compound & space group & method & result \\
\hline
Ni2AuCu & P4/mmm & PET-OMat-S (machine-learned potential) & E$_{f}$ 0.06 eV/atom \\
Rb3AlH6 & Fm-3m & PET-OMat-S (machine-learned potential) & polycrystalline longitudinal sound velocity 3.648 km s⁻¹; isotropic aggregate V$_{S}$ 2.024 km s⁻¹; Debye characteristic temperature from elastic data 258.0 K \\
La$_{2}$Au & #166 & LDA (VWN) & DOS near E$_{F}$ (about ±0.2 eV) 1.617 states/eV per atom; average v$_{F}$ 2.447 10⁵ m/s \\
TiMo$_{2}$ & #69 & DFT (PBEsol) & V/N 15.4 Å3/atom \\